Calculated properties

Task: estimate the DFT-LDA result for AlInAu3 (space group P21/m, no. 11).
Answer: DOS near E_F (about ±0.2 eV) 0.275 states/eV per atom

Q: What does GGA-PBEsol give for GaIr3Hf3Ge2(10-10) (space group P-62m, no. 189) (thickness t = 5.6 Å)?
A: The DOS near E_F (about ±0.2 eV) is 0.686 states/eV per atom.

Q: What does HSE give for Tb2O3 (space group P-3m1) (remark: doubtful: the run may have ended in a false, metastable or unconverged electronic or spin state)?
A: The DOS near E_F (about ±0.2 eV) is 0.791 states/eV per atom and the spin polarization ratio near the Fermi energy is -100 %.

Task: estimate the r²SCAN result for the (110) surface of In5S7 (space group C2/m) (10.8 Å film).
Answer: DOS near E_F (about ±0.2 eV) 0.246 states/eV per atom

Task: estimate the HSE result for InCuPd2(100) (space group I4/mmm, no. 139) (thickness t = 8.1 Å).
Answer: DOS near E_F (about ±0.2 eV) 0.321 states/eV per atom

Q: What does GGA-PBEsol give for the (100) surface of Sr2Cu2CoO2S2 (space group I4/mmm) (3.8 Å film)?
A: The DOS near E_F (about ±0.2 eV) is 0.548 states/eV per atom, the spin polarization ratio near the Fermi energy is -85.17 % and the largest local magnetic moment (spin contribution) is 2.085 μB.

Task: estimate the r2SCAN+rVV10 result for MoNb (space group Fd-3m, no. 227).
Answer: DOS near E_F (about ±0.2 eV) 0.622 states/eV per atom and ⟨v_F⟩ 7.882 10⁵ m/s

Task: estimate the GGA-PBEsol result for ZnAu4LaMg2(10-10) (space group R-3m, no. 166) (thickness t = 6.5 Å).
Answer: DOS near E_F (about ±0.2 eV) 0.413 states/eV per atom